Simulation summary

| Crystal | Space group | Case | Functional | Remark | Result |
|---|---|---|---|---|---|
| amorphous In-Ga oxide (In:Ga = 2:1) | - | O atom (bonded to 3 In and 1 Ga; 3.74 Å from the defect) at an O vacancy holding one H (charge -1; as H on metal; the missing O was bonded to 2 In and 1 Ga; nearest metals Ga at 1.5 Å, In at 2.0 Å, In at 2.6 Å, In at 3.2 Å and Ga at 3.2 Å) | LAK on r2SCAN geometries | such values missed their lab check; a learned potential made the glass; it may ionize in a larger cell; metals trap two of the electrons, and in HSE06 such forms are almost never as stable as charge +1; the sign means little, as η is near 1 | quadrupole coupling C_Q of ¹⁷O 2.26 MHz |
| amorphous Si3N4 model with F and NH, rearranged, after 3.4 HF per square nanometre have adsorbed | - | 1.16 nm² slab cell | r2SCAN+rVV10 | a rebuilt layer, which a real surface needn't reach; one patch of a glass that a learned potential made | mean Bader charge (added F bonded to 1 Si) -0.87 e; mean F-Si bond length (added F bonded to 1 Si) 1.587 Å |
| vacant O site near the interface of orthorhombic-phase Hf0.5Zr0.5O2(100) on amorphous Al2O3 | - | site in the amorphous Al2O3 film, 1.3 Å off interface 1, CN = 3 (Al) | HSE06 hybrid DFT | one site in one model; includes a wider rearrangement of the stack; not converged with the cell's size; a lower structure may be missing; this method missed its lab check | effective correlation energy U (charge +1) -1.08 eV |
| Al1 Sc1 | Pm-3m | vacancy-assisted W migration, substitutional on the Al site, paired with an Al vacancy, chemical potentials limited by the elemental phases or spontaneous vacancy formation, competing compounds neglected | r2SCAN meta-GGA | this method missed its lab check; the whole cell distorts, so it may depend on the cell's size; an upper bound; diffusion in real samples may be far faster | activation energy of diffusion with equilibrium vacancies (Sc-rich) 3.56 eV; activation energy of diffusion with equilibrium vacancies (Al-rich) 4.54 eV |
| Zn-doped Σ9 (114)[1-10] symmetric tilt grain boundary in fcc Cu | - | 0.92 solute atoms/nm² | DFT (PBEsol) | the same calculation in r2SCAN missed its lab check; a lower structure may exist | segregation energy from its most stable site in bulk Cu (negative if bound) (most stable site) -0.09 eV |
| rutile GeO2 (P42/mnm) doped with Ti on 4.17% of the Ge sites (1.5×10²¹ cm⁻³) | - | neutral dopants arranged periodically, fixed undoped r2SCAN cell, without spin-orbit interaction | TASK on r2SCAN geometries | not checked against measurements | dopant scattering potential for electrons (rms matrix element times cell volume, between states 0.73 Å⁻¹ apart and 1.54 eV from the band edge) 46 eV Å³ |
| antipolar orthorhombic (Pbca) HfO2 with Gd on 6.25% of the cation sites and compensating vacancies on 1.56% of the O sites | - | clamped to the polar phase's (111) plane at -2% biaxial strain, in its own lowest orientation, one quasi-random Hf30Gd2O63 cell | r2SCAN meta-GGA | not checked against measurements | shortest edge of the pseudocubic cell 5.014 Å; middle edge of the pseudocubic cell 5.056 Å; longest edge of the pseudocubic cell 5.202 Å |
| monoclinic HfO2 with a fluorinated (001) face carrying bridging fluorine at an areal density of 7.6 nm⁻² | - | Cl atom (in Cl3Si; bonded to Si, and to Hf of the surface) of reacted SiCl4 (split into Cl3Si (on Hf and O) and Cl (on Hf)), adsorbate coverage of 0.95 per nm² | r2SCAN ΔSCF on r2SCAN+rVV10 geometries | its lab check passed, but had no case like this; one of several forms of this termination; the surface is metastable, as it has a lower form; other products may be lower | core-level Cl 2p3/2 binding energy (from the vacuum level of the adsorbate-free surface, calibrated to one measured line) 205.82 eV |